Calculated properties

Calculations on knorringite (Mg3Cr2Si3O12) with HSE yield a theoretical band gap of 5.60 eV. Calculations on YPS [#62] with HSE yield a theoretical band gap of 0.86 eV. Calculations on double perovskite barium indium tantalate (temperature: 300) with HSE yield a κL along the highest-κL direction (BTE, HSE06, 300 K) of 5.56 W/mK, a directionally averaged lattice thermal conductivity κL of the isotopically pure crystal at 300 K from the HSE06 phonon BTE of 5.57 W/mK, a four-phonon scattering fraction for heat-carrying phonons at 300 K (BTE, HSE06) of 18.4 %, a phonon mean-free-path at a normalised accumulated thermal conductivity of 0.5 at 300 K (Peierls–Boltzmann equation, HSE06) of 8.3 nm, a lattice thermal conductivity κa at 300 K (Boltzmann transport, HSE06 hybrid functional) of 5.56 W/mK and a κL along b at 300 K (BTE, HSE06) of 5.56 W/mK. With r²SCAN+rVV10, from the Fermi surface, we obtain for SrNi3S3 [#176] a mean plasma energy ħω_p of 2.69 eV. Calculations on Sn2GeSi [#122] with Boltzmann equation in the hybrid HSE06 yield a lattice thermal conductivity anisotropy ratio κ_max/κ_min at 300 K (BTE, HSE06) of 1.05, a lattice thermal conductivity along the least conductive direction at 300 K (BTE, HSE06) of 59.80 W/mK, a mean fractional phonon linewidth ⟨Γ/ω⟩ at T = 300 K from HSE06 of 0.4 % and an orientationally averaged κph at T = 300 K from the BTE with HSE06 force constants of 61.89 W/mK. Calculations on BiGaO3 [#54] with HSE yield a formation enthalpy of -1.54 eV per atom. Calculations on SrMo2O4(PO4)2 [#14] with r²SCAN yield a crystal density of 4.00 g cm⁻³, an energy relative to the most stable decomposition products of 6 meV/atom and a cohesive energy (E_coh) of 5.61 eV per atom. Calculations on KCaV2F9 [#20] with r²SCAN+U (remark: without LO-TO splitting) yield a highest optical phonon frequency at Γ of 651 1/cm. Calculations on Dy2ZrN3 [#164] with r²SCAN yield an electrical resistivity of a square nanowire 8 nm wide at 300 K (r2SCAN, with any SOC correction) of 35.6 uOhm cm, a τ_Drude (300 K, r2SCAN, SOC-corrected where applicable) of 10.4 fs, a r2SCAN Ziman electron-phonon resistivity at 77 K, SOC-corrected where applicable of 1.42 uOhm cm, a plasma frequency ωp (r²SCAN, with any spin-orbit correction) of 4.87 eV, a phonon-limited TCR at 300 K (r2SCAN, including any SOC correction) of 0.460 % per K and a ratio of the resistivity along the least conductive direction to that along the most conductive of 1.58. Calculations on Pd3Pb2P [#36] with the Boltzmann equation for a metal (on r²SCAN's electron-phonon coupling, with PBEsol's spin-orbit correction) yield an electron mean free path λ at 300 K (r2SCAN, with any SOC correction) of 7.0 nm, a resistivity due to phonon scattering at 300 K, calculated with the r2SCAN functional and any correction for spin-orbit interaction of 40.03 uOhm cm, an electrical resistivity of a square nanowire 8 nm wide at 300 K (r2SCAN, with any SOC correction) of 60.7 uOhm cm, a τ_Drude (300 K, r2SCAN, SOC-corrected where applicable) of 11.4 fs, a maximum-to-minimum directional resistivity ratio from r2SCAN with any spin-orbit coupling correction of 1.18 and a lowest principal value of ρe-ph at 300 K from r2SCAN with any correction for spin-orbit interaction of 36.86 uOhm cm. With Boltzmann equation in r²SCAN, with Ba's mass set to 87.6, we obtain for Ba2YTaO6 [I4/m] (temperature: 300, mass of: Ba, mass: 87.6) a relative coherence contribution to the lattice thermal conductivity at 300 K (BTE, r2SCAN, one element's mass changed) of 20.33 %, a four-phonon contribution to the total scattering rate of heat-carrying phonons at 300 K with one element's mass modified (BTE, r2SCAN) of 23.9 %, a Λ50 at 300 K (phonon BTE, r2SCAN, mass of one element changed) of 2.4 nm, a lattice thermal conductivity along the a axis at 300 K from the Boltzmann transport equation in r2SCAN with the atomic mass of one element changed of 2.36 W/mK, a κL along b at 300 K (r2SCAN, phonon BTE, modified mass for one element) of 2.36 W/mK and a c-axis lattice thermal conductivity at 300 K from the Boltzmann transport equation in r2SCAN with the atomic mass of one element altered of 2.46 W/mK. With the Bethe-Salpeter equation for an X-ray absorption spectrum (on r²SCAN's bands), we obtain for BiScO3 (bismuth scandate) [#161] an O K-edge XANES first-peak cross section (BSE) of 2.76 Mb. Calculations on wolframite-type gallium tantalate with r²SCAN yield a lattice thermal conductivity along the a axis at 300 K from the Boltzmann transport equation with r2SCAN of 10.02 W/mK, a lattice thermal conductivity along the b axis at 300 K (BTE, r2SCAN) of 6.74 W/mK, a phonon thermal conductivity along the c axis at 300 K from r2SCAN Boltzmann transport calculations of 11.57 W/mK, a thermal-conductivity-weighted median phonon mean free path at 300 K from r2SCAN BTE calculations of 40.7 nm, an average lattice thermal conductivity κL at 300 K without isotope scattering (Boltzmann transport equation, r2SCAN) of 9.47 W/mK and a four-phonon scattering fraction for heat-carrying modes at 300 K from the Boltzmann transport equation with r2SCAN of 3.5 %. With strained cells' levels (r²SCAN, without spin-orbit coupling), we obtain for thallium indium disulfide-III [#194] an electron deformation potential of 1.5 eV. With r²SCAN, we obtain for Sr6Fe(CN2)2N3 [#18] a largest atom-resolved magnetic moment of 2.45 μB, a magnetization of 0.00 T and an energetic preference for ferromagnetism over the lowest-lying alternative ordering of -49 meV per magnetic atom. Calculations on B27-titanium monoboride with anisotropic Eliashberg theory in r²SCAN yield an anisotropic Eliashberg Tc with the r2SCAN functional (incl. SOC correction, if any) of 0.0 K. With r²SCAN, we obtain for Pd5Al3 [#55] a hyperbolic window width ΔE of 0.00 eV, a chroma in the L*a*b* color space of 6, a perceptual lightness L* of 81, a CIE a* of 1, a CIE 1976 colour parameter b* of 6 and a lowest plasma energy ħω_p over all polarisations of 3.51 eV. Calculations on Pd4Cu5Sb(122) [#2] with r²SCAN yield an E_surf of 1.26 J m-2. With r²SCAN, we obtain for Zr5In4Al [#123] a formation enthalpy of -0.44 eV per atom. Calculations on Ag2HgSiS4 [#121] with HSE yield a theoretical band gap of 1.55 eV. With r²SCAN+rVV10, we obtain for Ba5In4Sb6 [#59] a shear modulus of 23 GPa and an E of 57 GPa. With r²SCAN+rVV10, we obtain for Ca4SiAs [#123] a formation enthalpy of -0.84 eV per atom. Calculations on ScZr2Bi [#63] with r²SCAN yield a shear modulus of 37 GPa and an E of 97 GPa. Calculations on Na2CuO2 [#71] with r²SCAN+DMFT at 600 K with no U on the anions, paramagnetic, from the conductivity under 0.5 eV (remark: as a metal, which may be false) yield an effective plasma frequency ωp from the DMFT optical spectral weight below 0.5 eV of 2.07 eV.